Compound & Symmetry & System & Functional & Remark & ΔE$_{sub}$ [eV] \\
\hline
tetragonal Ba$_{2}$SrGa & No. 123 & La$_{\mathrm{Ba}}$, 1-in-16 replacement & hybrid DFT (HSE06) & doubtful: it includes the strain energy of another functional's geometry & -0.05 \\